Computed values

Compound, Space group, Method, Result
GeLiRuTa, "F4̄3m, No. 216", DD-r²SCANH, calculated minimum vertical band gap 2.057 eV
SSeTe₂Zn₄, "I4̄2m, No. 121", PBEsol, lowest zone-centre optic mode frequency (negative when imaginary) 62.41 1/cm